DFT results

ZnCu<sub>6</sub>Ge (P-6m2) by DFT (r2SCAN) -> C<sub>11</sub> 212 GPa, C<sub>12</sub> 134 GPa, C<sub>13</sub> 95.8 GPa, C<sub>33</sub> 255 GPa, C<sub>44</sub> 44.8 GPa
FeZnCuLaO<sub>6</sub> (Pc) by r²SCAN+U -> C<sub>46</sub> -10.6 GPa
Pt<sub>3</sub>RhTa<sub>4</sub> (C2/m) by DFT (r2SCAN) -> C<sub>11</sub> 468 GPa, C<sub>12</sub> 193 GPa, C<sub>13</sub> 152 GPa, C<sub>22</sub> 347 GPa, C<sub>23</sub> 243 GPa, C<sub>33</sub> 394 GPa
ordered Nb<sub>2</sub>W<sub>0.5</sub>Mo<sub>0.5</sub> (Cmmm) by DFT (r2SCAN) -> C<sub>11</sub> 280 GPa, C<sub>12</sub> 145 GPa, C<sub>13</sub> 209 GPa, C<sub>22</sub> 312 GPa, C<sub>23</sub> 144 GPa, C<sub>33</sub> 279 GPa
Na<sub>3</sub>AlP<sub>2</sub>O<sub>8</sub> (C2/m) by DFT (r2SCAN) -> C<sub>11</sub> 188 GPa, C<sub>12</sub> 55.2 GPa, C<sub>13</sub> 51.0 GPa, C<sub>22</sub> 249 GPa, C<sub>23</sub> 38.3 GPa, C<sub>33</sub> 153 GPa
InIrSr<sub>2</sub> (Amm2) by DFT (r2SCAN) -> C<sub>44</sub> 18.8 GPa, C<sub>55</sub> 11.8 GPa, C<sub>66</sub> 22.2 GPa
clinometaborite (HBO<sub>2</sub>) by r²SCAN+rVV10 -> C<sub>44</sub> 26.5 GPa, C<sub>55</sub> 30.6 GPa, C<sub>66</sub> 64.9 GPa, C<sub>15</sub> -31.9 GPa, C<sub>25</sub> -4.7 GPa, C<sub>35</sub> -11.6 GPa
Sr<sub>3</sub>K<sub>2</sub>Br<sub>8</sub> (C2/m) by r²SCAN+rVV10 -> C<sub>11</sub> 21.8 GPa, C<sub>12</sub> 9.5 GPa, C<sub>13</sub> 10.6 GPa, C<sub>22</sub> 22.0 GPa, C<sub>23</sub> 12.5 GPa, C<sub>33</sub> 22.8 GPa
ordered Cd<sub>0.25</sub>Zn<sub>0.75</sub>O (Pmn2<sub>1</sub>) by DFT (r2SCAN) -> C<sub>11</sub> 185 GPa, C<sub>12</sub> 121 GPa, C<sub>13</sub> 109 GPa, C<sub>22</sub> 184 GPa, C<sub>23</sub> 109 GPa, C<sub>33</sub> 192 GPa
BiAg (P2<sub>1</sub>/m) by r²SCAN+rVV10 -> C<sub>46</sub> -0.6 GPa
Co<sub>4</sub>TaTi<sub>5</sub> (P4/mmm) by DFT (r2SCAN) -> C<sub>11</sub> 275 GPa, C<sub>12</sub> 86.4 GPa, C<sub>13</sub> 121 GPa, C<sub>33</sub> 220 GPa, C<sub>44</sub> 92.5 GPa, C<sub>66</sub> 71.2 GPa
Pt<sub>8</sub>Mg<sub>2</sub>As (P4/mmm) by DFT (r2SCAN) -> C<sub>11</sub> 285 GPa, C<sub>12</sub> 171 GPa, C<sub>13</sub> 161 GPa, C<sub>33</sub> 265 GPa, C<sub>44</sub> 87.8 GPa, C<sub>66</sub> 109 GPa
InNi<sub>4</sub>CuSe<sub>8</sub> (F-43m) by DFT (r2SCAN) -> C<sub>11</sub> 102 GPa, C<sub>12</sub> 70.1 GPa, C<sub>44</sub> 38.2 GPa
Zn<sub>3</sub>Rh<sub>4</sub>Sb (I4/mmm) by DFT (r2SCAN) -> C<sub>11</sub> 321 GPa, C<sub>12</sub> 118 GPa, C<sub>13</sub> 144 GPa, C<sub>33</sub> 289 GPa, C<sub>44</sub> 95.4 GPa, C<sub>66</sub> 65.0 GPa
SrB<sub>2</sub>F<sub>8</sub> (C2/m) by DFT (r2SCAN) -> C<sub>46</sub> -15.3 GPa
GaY<sub>2</sub>Ge (Amm2) by DFT (r2SCAN) -> C<sub>44</sub> 52.4 GPa, C<sub>55</sub> 48.6 GPa, C<sub>66</sub> 86.4 GPa
Ag2CuP4O12 (C2/c) by DFT (r2SCAN) -> C<sub>46</sub> -2.7 GPa
PdB<sub>2</sub>S<sub>4</sub>O<sub>16</sub> (P-1) by r²SCAN+rVV10 -> C<sub>44</sub> 54.8 GPa, C<sub>55</sub> 18.3 GPa, C<sub>66</sub> 8.1 GPa, C<sub>14</sub> -4.0 GPa, C<sub>15</sub> -3.6 GPa, C<sub>16</sub> -2.8 GPa
BaCuInP2 (C2/m) by DFT (r2SCAN) (remark: elastically unstable) -> C<sub>44</sub> -1.5 GPa, C<sub>55</sub> 24.2 GPa, C<sub>66</sub> 26.7 GPa, C<sub>15</sub> 4.7 GPa, C<sub>25</sub> 1.3 GPa, C<sub>35</sub> -5.6 GPa
H<sub>9</sub>Si<sub>3</sub>N (P-1) by r²SCAN+rVV10 -> C<sub>24</sub> 1.5 GPa, C<sub>25</sub> 0.9 GPa, C<sub>26</sub> -1.5 GPa, C<sub>34</sub> -0.7 GPa, C<sub>35</sub> -0.8 GPa, C<sub>36</sub> 1.1 GPa
Co<sub>4</sub>Y<sub>3</sub>B<sub>4</sub>C<sub>3</sub> (I4/mmm) by DFT (r2SCAN) -> C<sub>11</sub> 299 GPa, C<sub>12</sub> 134 GPa, C<sub>13</sub> 98.0 GPa, C<sub>33</sub> 291 GPa, C<sub>44</sub> 67.5 GPa, C<sub>66</sub> 143 GPa
Sn<sub>2</sub>IrY<sub>2</sub> (C2/m) by DFT (r2SCAN) -> C<sub>46</sub> 4.4 GPa
GaCa<sub>2</sub>Si (P2<sub>1</sub>/m) by DFT (r2SCAN) -> C<sub>46</sub> 2.1 GPa
PdAgLa<sub>2</sub>O<sub>6</sub> (P-1) by DFT (r2SCAN) -> C<sub>11</sub> 191 GPa, C<sub>12</sub> 126 GPa, C<sub>13</sub> 110 GPa, C<sub>22</sub> 198 GPa, C<sub>23</sub> 126 GPa, C<sub>33</sub> 244 GPa
LaAsSe (P2<sub>1</sub>/m) by r²SCAN+rVV10 -> C<sub>11</sub> 123 GPa, C<sub>12</sub> 49.9 GPa, C<sub>13</sub> 45.1 GPa, C<sub>22</sub> 140 GPa, C<sub>23</sub> 38.4 GPa, C<sub>33</sub> 121 GPa
MoGdBa<sub>2</sub>O<sub>6</sub> (C2/m) by r²SCAN+U -> C<sub>46</sub> 0.1 GPa
BaSr2CaCu (P4/mmm) by DFT (r2SCAN) -> C<sub>11</sub> 29.9 GPa, C<sub>12</sub> 11.0 GPa, C<sub>13</sub> 11.1 GPa, C<sub>33</sub> 29.2 GPa, C<sub>44</sub> 10.5 GPa, C<sub>66</sub> 9.1 GPa
Hf<sub>7</sub>Ca<sub>2</sub>O<sub>16</sub> (R-3) by DFT (r2SCAN) -> C<sub>11</sub> 327 GPa, C<sub>12</sub> 135 GPa, C<sub>13</sub> 127 GPa, C<sub>33</sub> 322 GPa, C<sub>44</sub> 107 GPa, C<sub>14</sub> 0.5 GPa
Y4Se3S2 (C2/m) by r²SCAN+rVV10 -> C<sub>44</sub> 35.7 GPa, C<sub>55</sub> 30.2 GPa, C<sub>66</sub> 59.0 GPa, C<sub>15</sub> -2.1 GPa, C<sub>25</sub> -9.0 GPa, C<sub>35</sub> 21.4 GPa
IrRhY (Imma) by DFT (r2SCAN) -> C<sub>11</sub> 312 GPa, C<sub>12</sub> 119 GPa, C<sub>13</sub> 157 GPa, C<sub>22</sub> 295 GPa, C<sub>23</sub> 143 GPa, C<sub>33</sub> 268 GPa
FeNbTi<sub>3</sub> (C2/m) by DFT (r2SCAN) -> C<sub>44</sub> 51.7 GPa, C<sub>55</sub> 53.4 GPa, C<sub>66</sub> 29.8 GPa, C<sub>15</sub> -2.7 GPa, C<sub>25</sub> -1.9 GPa, C<sub>35</sub> 12.8 GPa
Mn<sub>6</sub>Sr<sub>12</sub>O<sub>23</sub> (P-1) by r²SCAN+U -> C<sub>44</sub> 78.0 GPa, C<sub>55</sub> 80.0 GPa, C<sub>66</sub> 74.8 GPa, C<sub>14</sub> 4.9 GPa, C<sub>15</sub> -7.0 GPa, C<sub>16</sub> 4.9 GPa